Computed values

Task: estimate the HSE06-D3(BJ)//r2SCAN+rVV10 result for the etch step (*O)3SiCl + HCl(g) + H2O(g) → (*O)2SiCl2 + *OH + H2O(g) (HCl breaking the Si-O back bond, with H2O as the proton's relay) on (101) surface of α-cristobalite SiO2 with a single-silanol density of 4.9 nm⁻² (1.63 nm² supercell) (remark: r2SCAN+rVV10 missed its lab check on barriers; a better way to the gas may need less; a higher saddle may lie on the way; a lower path may exist; a proton is already shared or passed in the adsorbed state).
Answer: overall barrier (largest rise from any state to a later one, desorption included) 2.25 eV